Computed values

We ran r2SCAN with HSE06 band edges on a neodymium substitutional on barium (Nd_Ba) in barium magnesium arsenide (BaMg5As4) (space group P-3m1) (at the chemical potential limit most favorable to the defect) and found that its charge-state +1 formation energy (E_F at the VB maximum) is -0.83 eV and its charge-state 0 formation energy (E_F at the VB maximum) is 0.53 eV. When F on O's site in BaSrO2 (space group R-3m) is calculated with r2SCAN with HSE06 band edges, the (+1/0) CTL above the VBM is 3.99 eV and the (+1/0) CTL below the CBM is 0.01 eV. When an aluminum substitutional on germanium (Al_Ge) in CaGeO3 (space group P-1) (on the 2i (0.48, 0.44, 0.81) site) is calculated with r2SCAN with HSE06 band edges (remark: further charges may be stable), the number of unpaired electrons in the +2 charge state is 1, the number of unpaired electrons in the 0 charge state is 1 and the number of unpaired electrons in the -1 charge state is 0.00. We ran r2SCAN with HSE06 band edges on a silicon substitutional on gallium (Si_Ga) in Ga(IO3)3 (space group P63) (μ_i fixed by the host's decomposition phases) (remark: further charges may be stable) and found that its charge-state +1 formation energy (E_F at the VB maximum) is -0.40 eV. When AgZnBi (space group C2/m) is calculated with r2SCAN+rVV10, the cell volume per atom is 22.2 Å³/atom. When the (100) surface of strontium manganese oxide (Sr2Mn2O5) (space group Pbam) (top layer O (out of SrO), then Mn, Sr (out of SrO) and O) is calculated with r2SCAN+U, the outward relaxation of surface O atoms relative to the slab center is 0.19 Å. We ran r2SCAN+rVV10 with HSE06 band edges on a missing tungsten atom (v_W) in tungsten sulfide (WS2) (space group P-6m2) (Wyckoff position 2h (1/3, 2/3, 0.32)) (remark: further charges may be stable) and found that its ZPL position for hole capture by a center of charge -2 is 1.02 eV, its relaxation energy for hole capture in charge state -2 is 0.07 eV, its E_em (radiative h⁺ capture, initial charge -2) is 0.95 eV and its FWHM at room temperature of the luminescence from hole capture by a centre of charge -2 is 0.14 eV. We ran HSE06 hybrid DFT on a missing zinc atom (v_Zn) in zinc oxide (ZnO) (space group F-43m) and found that its (+2/-1) CTL above the VBM is 0.48 eV, its (+2/-1) CTL below the CBM is 1.92 eV, its (-1/-2) CTL above the VBM is 1.24 eV and its (-1/-2) CTL below the CBM is 1.16 eV. We ran HSE06 hybrid DFT on the carbon-magnesium pair (C_Si–Mg_Si) in beta-Si3N4 (space group P63/m) (remark: the host may rearrange around C_Si–Mg_Si(+1); shallow levels aren't counted) and found that its highest charge state in which the defect is stable is 1 e. We ran r2SCAN meta-GGA on hafnium carbide (Hf6C5) (space group C2/m) and found that its Hf–C nearest-neighbor distance is 2.22 Å. We ran r2SCAN with HSE06 band edges on a lithium substitutional on beryllium (Li_Be) in cadmium beryllium sulfide (CdBeS2) (space group Pna21) and found that its (0/-1) CTL above the VBM is 0.66 eV and its (0/-1) CTL below the CBM is 2.93 eV. When C10H12CdN4O4(101) surface (space group P-1) (top layer H, then H (out of CH), CN, C, C2ON2H3 (out of C2O2N2H4) and C, from the bulk band edges) is calculated with HSE06 hybrid DFT, the conduction band minimum below the vacuum level is 2.20 eV. When the (01-1) surface of indium chromium fluoride (In2Cr3F8) (space group P-1) (top layer In (out of InF), then F, F, Cr, InF, F, Cr, F, F (out of InF) and Cr) is calculated with r2SCAN+U+rVV10, the E_surf is 0.24 J m-2. We ran r2SCAN+rVV10 with HSE06 band edges on Al on Sb's site in Sr3AlSb3 (space group Cmce) (site 8f at 0 0.21 0.39) and found that its number of unpaired electrons in the +1 charge state is 1, its number of unpaired electrons in the 0 charge state is 0.00 and its number of unpaired electrons in the -1 charge state is 1. When antisite indium on the cadmium sublattice (In_Cd) in silver cadmium indium sulfide (AgCdInS3) (space group Cm) (at the chemical potential limit most favorable to the defect) is calculated with r2SCAN+rVV10 with HSE06 band edges, the defect formation enthalpy with the Fermi energy at midgap is 0.23 eV. When Pb2Fe(CN)6 (space group P-3) is calculated with HSE06 hybrid DFT, the computed E_g (monolayer) is 4.72 eV. When an aluminum substitutional on silicon (Al_Si) in monoclinic La2SiO5 (at the chemical potential limit most favorable to the defect) is calculated with r2SCAN with HSE06 band edges (remark: further charges may be stable), the defect formation enthalpy with the Fermi energy at midgap is -0.42 eV. We ran HSE06 hybrid DFT on the (110) surface of magnesium beryllium sulfide (MgBeS2) (space group I-42d) (top layer S, then MgBe, from the bulk band edges) and found that its ionisation energy is 6.92 eV. We ran r2SCAN with HSE06 band edges on a strontium substitutional on rubidium (Sr_Rb) in rubidium zinc hydride (Rb2ZnH4) (space group Pnma) (4c site (0.02, 0.25, 0.18), in equilibrium with the host's decomposition products) and found that its defect formation enthalpy with the Fermi energy at midgap is 0.77 eV. We ran r2SCAN+rVV10 on C2H8Cl2CuN4(11-1) surface (space group C2/c) (top layer 3 N, then H2N) and found that its m_loc of the uppermost Cu sites is 0.47 Bohr magnetons. When a neutral Mg vacancy in Y5Mg24 (space group I-43m) (site 24g at 0.14 0.14 0.47, Mg-rich) is calculated with r2SCAN meta-GGA, the unrelaxed defect formation energy is 1.28 eV. We ran r2SCAN with HSE06 band edges on N on S's site in Sm2Ti2O5S2 (space group I4/mmm) (remark: further charges may be stable) and found that its luminescence band width at room temperature for capture of an electron by the defect with charge 0 is 0.57 eV. When the (102) surface of lithium calcium silicide (LiCaSi2) (space group Pnma) (top layer Ca, then Ca and Li) is calculated with r2SCAN meta-GGA, the E_surf is 0.66 J m-2. We ran HSE06 hybrid DFT on the (01-18) surface of lead tin telluride (PbSnTe2) (space group R3m) (top layer Te, then Pb, from the bulk band edges) and found that its ionisation energy is 4.55 eV. We ran r2SCAN with HSE06 band edges on a missing indium atom (v_In) in scandium indium oxide (Sc4In2O9) (space group P-3c1) and found that its (+2/+1) CTL above the VBM is 1.09 eV, its (+2/+1) CTL below the CBM is 4.34 eV, its (+1/0) CTL above the VBM is 1.22 eV, its (+1/0) CTL below the CBM is 4.20 eV, its (-2/-3) CTL above the VBM is 1.83 eV and its (-2/-3) CTL below the CBM is 3.60 eV. We ran r2SCAN with HSE06 band edges on a hydrogen interstitial (H_i) in CuAu-type CuInS2 (at the chemical potential limit most favorable to the defect) and found that its charge-state +1 formation energy (E_F at the VB maximum) is 0.85 eV, its charge-state 0 formation energy (E_F at the VB maximum) is 1.96 eV and its charge-state -1 formation energy (E_F at the VB maximum) is 3.09 eV. When hexagonal WSi2(0001) surface (space group P6222) (top layer WSi2, then WSi2, from the bulk band edges) is calculated with r2SCAN meta-GGA, the ionisation energy is 3.87 eV. When the (001) surface of BaCaSn (space group Pnma) (ending in Ba over Sn, from the bulk band edges) is calculated with r2SCAN meta-GGA, the conduction band minimum below the vacuum level is 1.89 eV. We ran HSE06 hybrid DFT on the (10-11) surface of barium calcium silver arsenide (BaCaAg2As2) (space group P-3m1) (top layer a half layer of Ca, then Ag, from the bulk band edges) and found that its conduction band minimum below the vacuum level is 2.02 eV. We ran r2SCAN+rVV10 on Bi3SbTe6 (space group P21/m) and found that its computed minimum direct band gap is 0.81 eV and its computed band gap including spin-orbit coupling is 0.40 eV. When a hydrogen interstitial (H_i) in 2H-CuInO2 is calculated with DD-RSH-CAM, the (+1/0) CTL above the VBM is 0.67 eV and the (+1/0) CTL below the CBM is 1.83 eV. When the (101) surface of copper indium aluminum sulfide (Cu2InAlS4) (space group I-4) (top layer S, then In, S and Al and, on the other side, top layer Cu, then S) is calculated with r2SCAN meta-GGA, the average surface energy of the two slab faces is 0.54 J m-2 and the mean tensile surface stress τ (in-plane average) is -0.1 N/m.